Computed values

Task: estimate the HISS result for oxygen interstitial (O_i) in amorphous Ga-Zn oxide with Ga:Zn = 1:2 (at a site where it rests at charge 0 as a peroxide ion, with O bonded to Zn at 1.97 Å, Ga at 2.21 Å, Zn at 2.24 Å, and O bonded to Zn at 1.93 Å, Zn at 2.00 Å) (remark: a learned potential made the glass; not checked against measurements, and a related check on crystals missed; a single hole may be bound too weakly; one site in one model; includes a lasting rearrangement of the glass).
Answer: (−/2−) defect level below the bottom of the conduction band 1.94 eV and (−/2−) defect level above the top of the valence band 1.75 eV

Q: What does HSE06 give for a-InGaZnO (In:Ga:Zn = 3:2:1) with one O atom replaced by N (at the oxygen site bound to gallium at 1.85 and 1.88 Å and to indium at 2.20 Å before defect formation) (remark: a learned potential made the glass; not checked against measurements, and a related check on crystals missed; a single hole may be bound too weakly; one site in one model)?
A: The (+/0) defect level below the bottom of the conduction band is 0.82 eV, the (0/−) defect level below the bottom of the conduction band is 0.39 eV, the (+/0) defect level above the top of the valence band is 1.59 eV and the (0/−) defect level above the top of the valence band is 2.02 eV.

Task: estimate the HSE06 (relaxed in HSE06) result for the F dopant at the O site of amorphous In-Ga-O with cation ratio In:Ga = 2:1 (mean value over the sites) (remark: a learned potential made the glass; not checked against measurements; some of its traps are shallow in r2SCAN, and may ionise in a larger cell).
Answer: (+/−) defect level below the bottom of the conduction band -1.11 eV

Task: estimate the HSE06 (relaxed in HSE06) result for vacant O site in amorphous Ga–Zn oxide (Ga:Zn = 1:5) (structure 2, 150 atoms per cell) (remark: a learned potential made the glass; not checked against measurements; the RPA puts such levels lower in energy; corrected for the glass's own relaxation).
Answer: CTL (+2/0) depth from the CBM, most stable site at each charge 0.16 eV

Task: estimate the HSE06 (relaxed in HSE06) result for oxygen interstitial (O_i) in amorphous In-Zn oxide with In:Zn = 1:3 (at a site where it rests at charge 0 as a peroxide ion, with O bonded to Zn at 1.98 Å, In at 2.18 Å, and O bonded to Zn at 1.94 Å, Zn at 2.08 Å, In at 2.27 Å) (remark: a learned potential made the glass; not checked against measurements, and a related check on crystals missed; one site in one model).
Answer: (−/2−) defect level below the bottom of the conduction band 1.04 eV and (−/2−) defect level above the top of the valence band 1.09 eV

Q: What does r2SCAN give for the F dopant at the O site of amorphous In-Ga-O with cation ratio In:Ga = 1:2 (at the oxygen site bound to gallium at 1.81 and 1.86 Å and to indium at 2.06 Å before defect formation) (remark: a learned potential made the glass; not checked against measurements; one site in one model; the ion has left its site, so it's more like an interstitial near a neutral vacancy)?
A: The (+/−) defect level below the bottom of the conduction band is -0.54 eV.

Q: What does HSE06 give for a-InGaZnO (In:Ga:Zn = 4:2:3) with one O atom replaced by Cl (O site, originally CN = 3 with r(O–In) = 2.05, 2.10, 2.11 Å) (remark: a learned potential made the glass; not checked against measurements; one site in one model; in a larger cell the conduction band may take its electrons; includes a lasting rearrangement of the glass)?
A: The (+/−) defect level below the bottom of the conduction band is -0.79 eV.

Task: estimate the HSE06 result for oxygen interstitial (O_i) in a-In-Ga-Zn-O with In:Ga:Zn = 4:1:1 (at a site where it rests at charge 0 as a peroxide ion, with O bonded to In at 2.32 Å, In at 2.35 Å, Zn at 2.49 Å, and O bonded to In at 2.24 Å, In at 2.27 Å, In at 2.62 Å) (remark: a learned potential made the glass; not checked against measurements, and a related check on crystals missed; a single hole may be bound too weakly; one site in one model; includes a lasting rearrangement of the glass).
Answer: (0/−) defect level below the bottom of the conduction band 0.12 eV, (−/2−) defect level below the bottom of the conduction band 1.03 eV, (0/−) defect level above the top of the valence band 2.17 eV and (−/2−) defect level above the top of the valence band 1.25 eV

Q: What does HSE06 (relaxed in HSE06) give for oxygen interstitial (O_i) in a-In-Ga-Zn-O with In:Ga:Zn = 10:1:1 (site where it relaxes to a peroxide ion in the 0 charge state, with one O coordinated to In at 2.09 and 2.24 Å and the other to Zn at 2.06 Å and In at 2.14 Å) (remark: a learned potential made the glass; not checked against measurements, and a related check on crystals missed; the RPA puts such levels lower in energy; one site in one model)?
A: The (0/2−) defect level below the bottom of the conduction band is 0.81 eV.

Task: estimate the DD-PBE0 result for the +2 charge state of the peroxide created when holes self-trap in amorphous 5:1:6 In-Ga-Zn oxide (averaged over sites at the valence band maximum) (remark: a learned potential made the glass; not checked against measurements, and a related check on crystals missed).
Answer: (2+/0) defect level below the bottom of the conduction band 1.73 eV and (2+/0) defect level above the top of the valence band 1.17 eV

Q: What does DD-PBE0 give for interstitial hydrogen in amorphous InGaZnO$_4$ quenched at 3 K/ps (structure 1, 168 atoms per cell) (remark: a learned potential made the glass; not checked against measurements)?
A: The charge transition level ε(+1/-1) below the CBM using the lowest-energy site of each charge state (-1 state restricted to the hydride) is -0.54 eV and the CTL (+1/-1) depth from the CBM, most stable site at each charge is -0.27 eV.

Task: estimate the HSE06 (relaxed in HSE06) result for the N dopant at the O site of amorphous In-Zn-O with cation ratio In:Zn = 2:1 (O site, originally CN = 3 with r(O–In) = 2.09, 2.09, 2.12 Å) (remark: a learned potential made the glass; not checked against measurements, and a related check on crystals missed; one site in one model).
Answer: (+/0) defect level below the bottom of the conduction band -0.16 eV and (+/0) defect level above the top of the valence band 2.06 eV

Task: estimate the HSE06 (relaxed in HSE06) result for N on O's site in amorphous In-Ga-Zn oxide (In:Ga:Zn = 1:3:2) (at an O site originally bonded to Ga at 1.82 Å, Ga at 1.83 Å, Zn at 1.99 Å) (remark: a learned potential made the glass; not checked against measurements, and a related check on crystals missed; the RPA puts such levels lower in energy; one site in one model).
Answer: (+/−) defect level below the bottom of the conduction band 1.27 eV

Q: What does r2SCAN give for a-InGaZnO (In:Ga:Zn = 1:1:4) with one O atom replaced by N (4-fold O site, pre-defect distances 1.84/1.88 Å to Ga and 2.02/2.25 Å to Zn) (remark: a learned potential made the glass; not checked against measurements, and a related check on crystals missed; the RPA puts such levels lower in energy; one site in one model; includes a lasting rearrangement of the glass)?
A: The (+/−) defect level below the bottom of the conduction band is 0.49 eV.

Q: What does r2SCAN give for a-InGaZnO (In:Ga:Zn = 2:1:1) with one O atom replaced by Cl (parent site O, CN = 4: Zn (1.94 Å), In (2.12, 2.14, 2.19 Å)) (remark: a learned potential made the glass; not checked against measurements; one site in one model; includes a lasting rearrangement of the glass; in a larger cell the conduction band may take its electrons)?
A: The (+/−) defect level below the bottom of the conduction band is -0.68 eV.

Task: estimate the DD-PBE0 result for Cl on O's site in amorphous In-Ga-Zn oxide (In:Ga:Zn = 2:2:1) (at an O site originally bonded to Zn at 1.91 Å, In at 2.14 Å, In at 2.18 Å, In at 2.25 Å) (remark: a learned potential made the glass; not checked against measurements; one site in one model).
Answer: (+/−) defect level below the bottom of the conduction band -0.35 eV

Task: estimate the HISS result for a-InGaZnO (In:Ga:Zn = 1:2:1) with one O atom replaced by N (at the oxygen site bound to gallium at 1.84 and 1.87 Å and to zinc at 2.33 Å before defect formation) (remark: a learned potential made the glass; not checked against measurements, and a related check on crystals missed; a single hole may be bound too weakly; one site in one model).
Answer: (+/0) defect level below the bottom of the conduction band 1.71 eV, (0/−) defect level below the bottom of the conduction band 0.84 eV, (+/0) defect level above the top of the valence band 2.04 eV and (0/−) defect level above the top of the valence band 2.90 eV

Task: estimate the r2SCAN result for amorphous Ga$_2$O$_3$ with one O atom replaced by F (O site, originally CN = 3 with r(O–Ga) = 1.79, 1.86, 1.98 Å) (remark: a learned potential made the glass; not checked against measurements; one site in one model; the ion has left its site, so it's more like an interstitial near a neutral vacancy).
Answer: (+/−) defect level below the bottom of the conduction band -0.37 eV

Q: What does HSE06 give for oxygen interstitial (O_i) in amorphous In-Ga oxide with In:Ga = 1:5 (site that forms a peroxide in charge state 0, with one O bonded to Ga at 1.95 and 1.98 Å and the other to Ga at 1.92 Å and In at 2.58 Å) (remark: a learned potential made the glass; not checked against measurements, and a related check on crystals missed; a single hole may be bound too weakly; one site in one model)?
A: The (0/−) defect level below the bottom of the conduction band is 1.38 eV, the (−/2−) defect level below the bottom of the conduction band is 1.74 eV, the (0/−) defect level above the top of the valence band is 1.76 eV and the (−/2−) defect level above the top of the valence band is 1.40 eV.

Task: estimate the HSE06 result for Ag on B's site in free-standing monolayer h-BN (remark: the conduction band edge is a weakly bound state; such values missed their lab check).
Answer: (+/0) defect level below the bottom of the conduction band 6.02 eV, (0/−) defect level below the bottom of the conduction band 2.45 eV and (−/2−) defect level below the bottom of the conduction band -0.03 eV

Q: What does HSE06 (relaxed in HSE06) give for oxygen interstitial (O_i) in amorphous In-Zn oxide with In:Zn = 1:2 (at a site where it rests at charge 0 as a peroxide ion, with O bonded to Zn at 2.00 Å, Zn at 2.07 Å, In at 2.24 Å, and O bonded to In at 2.19 Å, In at 2.51 Å) (remark: a learned potential made the glass; not checked against measurements, and a related check on crystals missed; the RPA puts such levels lower in energy; one site in one model)?
A: The (0/2−) defect level below the bottom of the conduction band is 0.77 eV.

Task: estimate the HSE06 (relaxed in HSE06) result for the N dopant at the O site of amorphous Ga-Zn-O with cation ratio Ga:Zn = 5:1 (O site, originally CN = 3 with r(O–Ga) = 1.84, 1.92, 1.96 Å) (remark: a learned potential made the glass; not checked against measurements, and a related check on crystals missed; the RPA puts such levels lower in energy; one site in one model).
Answer: (+/−) defect level below the bottom of the conduction band 1.61 eV

Q: What does HISS give for F on O's site in amorphous In-Ga-Zn oxide (In:Ga:Zn = 2:1:3) (at an O site originally bonded to Ga at 1.84 Å, Zn at 2.00 Å, Ga at 2.15 Å, In at 2.18 Å) (remark: a learned potential made the glass; not checked against measurements; one site in one model)?
A: The (+/−) defect level below the bottom of the conduction band is -0.29 eV.

Q: What does DD-PBE0 give for the N dopant at the O site of amorphous In-Zn-O with cation ratio In:Zn = 1:1 (O site with Zn–O = 1.96 Å and In–O = 2.02, 2.14 Å before defect formation) (remark: a learned potential made the glass; not checked against measurements, and a related check on crystals missed; a single hole may be bound too weakly; one site in one model)?
A: The (+/0) defect level below the bottom of the conduction band is 0.79 eV, the (0/−) defect level below the bottom of the conduction band is 0.42 eV, the (+/0) defect level above the top of the valence band is 1.97 eV and the (0/−) defect level above the top of the valence band is 2.34 eV.

Task: estimate the HSE06 result for a-InGaZnO (In:Ga:Zn = 3:1:2) with one O atom replaced by N (at an O position whose bonds to In were 2.10, 2.18, 2.21 and 2.27 Å long before the defect was created) (remark: a learned potential made the glass; not checked against measurements, and a related check on crystals missed; a single hole may be bound too weakly; one site in one model).
Answer: (0/−) defect level below the bottom of the conduction band 0.82 eV and (0/−) defect level above the top of the valence band 1.41 eV

Task: estimate the HSE06 (relaxed in HSE06) result for a-InGaZnO (In:Ga:Zn = 1:1:2) with one O atom replaced by F (where the host O atom was bonded to Zn at 1.93, 2.01 and 2.11 Å and to In at 2.08 Å) (remark: a learned potential made the glass; not checked against measurements; one site in one model).
Answer: (+/−) defect level below the bottom of the conduction band -0.26 eV

Task: estimate the r2SCAN result for vacant O site in amorphous Ga–Zn oxide (Ga:Zn = 1:1) (structure 6, 162 atoms per cell) (remark: a learned potential made the glass; not checked against measurements; the RPA puts such levels lower in energy).
Answer: CTL (+2/0) depth from the CBM, most stable site at each charge 0.05 eV

Q: What does r2SCAN give for N on O's site in amorphous In-Ga-Zn oxide (In:Ga:Zn = 5:1:3) (at an O site originally bonded to Ga at 1.88 Å, In at 2.16 Å, In at 2.18 Å, In at 2.23 Å) (remark: a learned potential made the glass; not checked against measurements, and a related check on crystals missed; a single hole may be bound too weakly; one site in one model)?
A: The (+/0) defect level below the bottom of the conduction band is 0.48 eV, the (0/−) defect level below the bottom of the conduction band is 0.18 eV, the (+/0) defect level above the top of the valence band is 0.49 eV and the (0/−) defect level above the top of the valence band is 0.79 eV.